Computed values

tetragonal La2MgZn [P4/mmm] by PBEsol → C13 36.17 GPa, C33 49.68 GPa, C44 38.71 GPa, Poisson's ratio (Hill) 0.284, polycrystalline longitudinal elastic wave velocity v_l 3.591 km s⁻¹, transverse wave speed c_T in a polycrystalline solid 1.972 km s⁻¹
trigonal Al2Si2Tb [P-3m1] by PBEsol → density of states within about 0.2 eV of the Fermi energy 1.650 states/eV per atom, spin polarization near the Fermi level -84.17 %, maximum local spin moment 5.799 μB
trigonal AlBaHSn(11-20) surface [P3m1], 4.6 Å film by HISS → calculated E_g 0.85 eV
Hf2ZrTiN2 [Amm2], neutral Hf vacancy, 24-atom cell by r²SCAN → mean outward NN displacement Δr around the defect 0.059 angstrom, largest atomic shift in the host crystal 0.129 angstrom